Computed values

[GAM] orthorhombic ZrMo3B4 in Pmm2, No. 25: calculated band gap = 0.00 eV
[DFT (LDA)] Sc2AgGa3 in P3m1: density of states within about 0.2 eV of the Fermi level = 0.290 states/eV per atom